{"formula": "bare tungsten(110)", "case": "WOCl4 adsorbed, supercell area of 1.13 nm²", "xc": "r2SCAN+rVV10", "remark": "the adsorbed molecule has a nearly broken bond", "shortest distance from the molecule's W to the surface's W [Å]": 2.63, "shortest distance from the molecule's O to the surface's W [Å]": 2.06, "shortest distance from the molecule's Cl to the surface's W [Å]": 2.44, "elongation of the molecule's most stretched W-O bond on adsorption [%]": 25, "net Bader charge of the adsorbed molecule [e]": -1.97}